DFT results

Task: estimate the PBEsol result for ordered Mg₀.₇₅Hg₀.₂₅Te₀.₇₅Se₀.₂₅ (R3m).
Answer: formation enthalpy -0.7 eV/atom

Task: estimate the SCAN result for PdTl₂F₅ (P4/mmm).
Answer: mean density of states in a window of roughly ±0.4 eV centred on EF 0.096 states/eV per atom

Task: estimate the HSE06 result for neutral Hf_Ti in MgHfTi₂O₇ (C2) (33-atom cell).
Answer: average displacement of first-nearest-neighbor atoms away from the defect site 0.111 angstrom and largest host-atom relaxation distance 0.797 angstrom

Task: estimate the WC result for NiAu₇ (Fm3̄m) (remark: doubtful).
Answer: mean density of states in a window of roughly ±0.4 eV centred on EF 0.517 states/eV per atom